Simulation summary

compound	symmetry	method	remark	enthalpy of mixing ΔH_mix from the P2 end members Ni2CuAl5 and Ni2AuAl5 [meV per atom]
Ni4CuAuAl10	C2, monoclinic	LDA	doubtful: it includes the strain energy of another functional's geometry	-1.580